{"formula": "a-InGaZnO (In:Ga:Zn = 2:3:1)", "case": "O vacancy (charge +1; the missing O was bonded to 1 In and 2 Ga; nearest metals Ga at 1.7 Å, In at 2.1 Å, Ga at 2.3 Å, Ga at 3.2 Å and Ga at 3.7 Å)", "xc": "HSE06 on r2SCAN geometries", "remark": "not checked against measurements; a learned potential made the glass; this form is never the stable one in HSE06", "In, Ga and H hyperfine-induced ESR width (SD of the full spectrum about its centre) [mT]": 112.4, "square root of the second central moment of the full EPR spectrum due to In, Ga and H hyperfine interactions without the nucleus contributing most [mT]": 40.5, "normalized participation ratio of the spin density (~170-atom cell)": 0.030}
{"formula": "CNH adsorbed on Rh(111)", "xc": "optB88-vdW//rev-vdW-DF2", "remark": "the same calculation in rev-vdW-DF2 missed its lab check", "E_form (ref. CH4(g), NH3(g), H2(g)) [eV]": 1.48}
{"formula": "gaseous GaO2", "case": "name: gallium dioxide", "xc": "ωB97M-V without VV10//ωB97X-D3(BJ)", "dipole moment [D]": 2.77}
{"formula": "a-InGaZnO (In:Ga:Zn = 2:2:1)", "case": "O atom (of a hydroxyl; neighbours Ga at 1.82 Å (which has 4 O), In at 2.13 Å (6 O); H at 1.010 Å; 1.01 Å from the defect) at interstitial H (charge +1; as a hydroxyl; nearest metals Ga at 2.3 Å, Ga at 2.3 Å, Zn at 2.4 Å, Zn at 2.5 Å and In at 2.6 Å)", "xc": "LAK ΔSCF on r2SCAN geometries", "remark": "a learned potential made the glass; includes a lasting rearrangement of the glass; without the cell's charged background, about 0.2 eV higher per unit of positive charge", "O 1s XPS binding energy shift vs. the mean over O atoms in the defect-free film [eV]": 1.11}
{"formula": "brookite TiO2 with 1 Al for Ti and 1 F for O in 16 formula units", "case": "lowest arrangement found, stress-free", "xc": "HSE06 on r2SCAN+rVV10 geometries", "remark": "the same calculation in r2SCAN+rVV10 missed its lab check; these methods wrongly put other TiO2 phases below rutile; the brookite cell's phonons weren't tested", "relative phase energy E − E(rutile) [meV per formula unit]": -34.8}
{"formula": "NbF5(CO) → NbF5 + CO (gas phase)", "xc": "PBE0-D3(BJ)//ωB97X-D3(BJ)", "remark": "not checked against measurements", "bond cleavage energy at 0 K [eV]": 0.32}
{"formula": "reaction Ru(Cp)* → Ru(cyclo[CCHCHCHCH])* + H* on Ru(0001) precovered with 3.9 N per nm²", "case": "1.02 nm² cell", "xc": "harmonic transition-state theory on rev-vdW-DF2", "remark": "this method missed its lab check on clean surfaces' barriers; the layer rearranges into a higher form than its reference, and a lower one may exist; the search may have missed a lower arrangement of the layer", "log10(k1/s⁻¹), forward step, T = 200 °C": 1.5, "log10(k1/s⁻¹), forward step, T = 300 °C": 3.4, "log10(k1/s⁻¹), forward step, T = 400 °C": 4.8, "log₁₀(k_−1/s⁻¹), reverse step, per site with θ = 1 for each reacting adsorbate, T = 300 °C": 9.3}
{"formula": "amorphous Al2O3 with one added Na atom", "case": "charge +1, mean over cells", "xc": "r²SCAN", "remark": "a learned potential made the glass", "atoms-in-molecules charge of Na in the pre-migration state [e]": 0.87, "total magnetization at the starting point of the migration path [μ_B]": 0, "shortest interatomic distance to Na in the initial state of migration [Å]": 2.25, "distortion energy of the amorphous matrix in the initial state of migration [eV]": 0.68}
{"formula": "beta-Si3N4", "case": "H–Ti complex (H_{i}–Ti_{Si}), charge -2, Cs symmetry, local vibrational mode: the highest of 7", "xc": "PBEsol at r2SCAN's lattice", "harmonic frequency calculated in the 84-atom host supercell with one k-point [cm^-1]": 1716}
{"formula": "Ti5Si3", "sg": "P63/mcm", "case": "Ti on Si's site", "xc": "r2SCAN + dilute-defect thermodynamics", "remark": "not checked against measurements; uses lower magnetic states in which it wasn't relaxed", "Arrhenius formation energy at 300 °C at exact stoichiometry [eV]": 1.61, "apparent defect formation energy at 300 °C, 0.2 at.% excess Si [eV]": 4.17, "apparent defect formation energy at 300 °C, 0.2 at.% excess Ti [eV]": 0.00}
{"formula": "C segregant at the Ti-terminated Cu(111)/TiN(111) coincidence interface", "case": "one solute atom per 0.66 nm², matched at 4:3 surface cells, rotated by 30°, TiN strained by -2.4% and -2.4%", "xc": "r²SCAN", "remark": "this method missed its lab check; an idealized interface, with no sites tried inside the TiN; the conductor would break within itself first", "Δ(2γ_int) per solute atom in the Rice-Wang model, solute on the TiN fracture surface (negative = embrittling) [eV]": -0.17, "ΔW_sep (solute on the TiN fracture surface) [J/m^2]": -0.04}
{"formula": "Ca-substituted perovskite SrTiO3 (4 Ca on Sr sites per 8 formula units)", "case": "one quasi-random cell, (110) film at 0% biaxial strain, space group Pm", "xc": "DD-PBE0 on r2SCAN+rVV10 geometries", "remark": "not checked against measurements; for one orientation of the dopants", "calculated bandgap energy [eV]": 3.60}
{"formula": "low-density a-InGaZnO4 (ρ = 4.75 g/cm³)", "case": "O atom (bonded to 1 In and 3 Ga; 3.65 Å from the defect) at an O vacancy holding one H (charge +1; as H on metal; the missing O was bonded to 1 In, 1 Ga and 2 Zn; nearest metals Zn at 1.7 Å, Zn at 1.9 Å, Ga at 2.2 Å, In at 2.5 Å and Zn at 3.1 Å)", "xc": "r²SCAN", "remark": "such values missed their lab check; a learned potential made the glass", "¹⁷O C_Q [MHz]": 3.56, "electric-field-gradient (EFG) asymmetry η": 0.19}
{"formula": "OH- and H-passivated Si(100)-(2×1) with one of each on every dimer and the OH groups lined up on a single side of the row", "case": "(dimethylamino)trimethylsilane adsorbed, 1.18 nm² cell, gas at 10 Pa", "xc": "transition-state theory on optB88-vdW//r2SCAN+rVV10", "remark": "not checked against measurements", "log10(equilibrium coverage) of the molecularly adsorbed species at 250 °C, as a fraction of sites and with reactions neglected": -5.2}
{"formula": "fcc Cu(111) / Ti-terminated Mn5Si3-type Ti5Si3(10-10) junction", "case": "listed from the bottom up, matched at 20:3 surface cells, strained by up to 1.8%, each crystal's close-packed rows turned from the last one's by 3°", "xc": "LDA + Landauer transport", "remark": "the same calculation in r2SCAN missed its lab check on sharp joins of pure metals; an idealized interface; its magnetic state is unsure", "resistance-area product [fΩ m²]": 3.09, "mean electron reflection probability for incidence from the lower Cu [%]": 82.7, "R̄ for electrons incident from the upper Ti5Si3 [%]": 36.4, "area-normalized Landauer conductance [×10¹⁵ S/m²]": 0.1924}
{"formula": "3C-SiC", "case": "F at an interstitial site (F_{i})", "xc": "r2SCAN with HSE06 band edges", "remark": "a lower state may be missing; a charge may not be stable; a further charge may be stable", "most positive stable charge state [e]": 1, "minimum stable charge q_min [e]": -1}